Simulation summary

| Compound | Symmetry | Case | Method | Atomic volume [A^3/atom] |
|---|---|---|---|---|
| Si2Ge3C | Imm2 | - | LDA | 17.2 |
| Hf2ZrCN2 | #107 | - | vdW-DF-cx | 11.9 |
| MoV3C4 | #25 | - | PET-OMat-S (machine-learned potential) | 11.8 |
| ordered Li0.5K1.5S | #115 | - | GAM | 31.0 |
| Cs2GeP2 | Ibam | -2.4% biaxial strain in the (100) plane | HSEsol+SOC | 32.2 |
| cristobalite-type PNO | #24 | -0.8% axial strain in the [100] direction | PBEsol+D3(BJ) | 12.1 |
| TaAu | #129 | - | GGA-PBEsol | 17.2 |
| ZnGa2GeN4 | #6 | - | optB86b-vdW | 11.7 |
| ordered Al0.5Ga0.5Sb | #160 | 2/2 superlattice | r²SCAN | 29.2 |
| BeHgZnS3 | Imm2 | - | HSE | 19.6 |
| ordered ZnGe0.5Si0.5Sb2 | #121 | - | HSE | 28.1 |
| Cs2POF5 | #107 | - | MS-PBEl | 21.5 |